[r2SCAN linear response, Monte Carlo] cubic NiFeF₆ [Fm3̄m, #225]: Curie temperature from linear response = 267 K
[r2SCAN] tetragonal CuZrF₆ [I4/mmm, #139]: atomic volume = 16.3 Å³/atom
[r2SCAN] cubic Ti₂WIn [Fm3̄m, #225]: elastic shear modulus = 51.9 GPa, Young modulus = 140 GPa
[r2SCAN+U+rVV10] tetragonal Cs₂MnI₄ [I4̄2m, #121]: atomic volume = 46.3 Å³/atom